Task: estimate the r2SCAN result for Sn substituting for Rh at the Σ5 (310)[001] symmetric tilt grain boundary in RhAl with the CsCl structure (most stable site, one solute atom per 0.84 nm²).
Answer: shortest Sn-Rh distance from the solute 2.49 angstrom, shortest Sn-Al distance from the solute 2.75 angstrom and tin solute atomic volume from Voronoi analysis 16.5 Å³